Calculations on the Mössbauer signal from 155Gd nuclei in intermetallic GdNi2Hg (#51) with r2SCAN yield a gadolinium isomer shift δ_IS (rel. to source in SmPd3 matrix) of 0.28 mm/s, an electric quadrupole interaction parameter eQV_zz for gadolinium of 2.12 mm/s, an electric field gradient (EFG) V_zz at gadolinium nuclei of 4.81 ×10²¹ V/m² and an EFG asymmetry parameter η at the Gd site of 0.29.